First-principles data

Calculations on a neutral scandium vacancy defect (Vac_Sc) in Ru3Ti2Sc (space group #123) (54 atoms per supercell, pure elements as reference) with MACE-MPA-0 (machine-learned potential) yield an energy of formation of 3.68 eV. With SevenNet-0 (machine-learned potential), we obtain for a neutral gold antisite on the nickel site (Au_Ni) (site 1 of 2) in CuAuNi2 (space group #119) (32 atoms per supercell, pure elements as reference) an energy of formation of 0.29 eV. With r²SCAN+D3(BJ)-ATM, we obtain for a neutral Cu interstitial in Mg2Zn4S5Se (space group Cm) (36-atom cell, from the pure elements) an energy of formation of 3.11 eV. With HSE06, we obtain for a neutral tantalum vacancy defect (Vac_Ta) (site 1 of 2) in Ru7Nb2Ta2Ti3 (space group #6) (28 atoms per supercell, pure elements as reference) (remark: doubtful: it includes the strain energy of another functional's geometry) an energy of formation of 2.72 eV. Calculations on a neutral gallium vacancy defect (Vac_Ga) in AlGa2YN4 (space group #25) (32 atoms per supercell, pure elements as reference) with HSE06 yield an energy of formation of 6.73 eV. Calculations on a neutral manganese vacancy defect (Vac_Mn) in MnNaCl3 (space group #148) (30 atoms per supercell, pure elements as reference) with HSE06 (remark: doubtful: it includes the strain energy of another functional's geometry) yield an energy of formation of 5.70 eV. Calculations on a neutral Pd-on-Rh antisite in LaRhPdGa2 (space group P4/nmm) (30-atom cell, from the pure elements) with PBEsol yield an energy of formation of 0.08 eV. Calculations on a neutral Ti vacancy in Ti2ZnSn (space group P4/mmm) (32-atom cell, from the pure elements) with PBEsol yield an energy of formation of 1.52 eV.